First-principles data

Task: estimate the r2SCAN meta-GGA result for Ca$_{6}$Bi$_{2}$ON (space group Fm$\bar{3}$m).
Answer: field gradient Vzz (Ca) -6.19 ×10²¹ V/m², field gradient's asymmetry (Ca) 0.00, quadrupole coupling size (Ca) 6.10 MHz, highest NQR line (Ca) 1.31 MHz, field gradient Vzz (Bi) 0.00 ×10²¹ V/m² and field gradient Vzz (O) 0.00 ×10²¹ V/m²

Q: What does r2SCAN meta-GGA give for LaAl$_{8}$ (space group I4/mmm)?
A: The field gradient Vzz (La) is -5.39 ×10²¹ V/m², the field gradient's asymmetry (La) is 0.00, the quadrupole coupling size (La) is 26.9 MHz and the highest NQR line (La) is 5.76 MHz.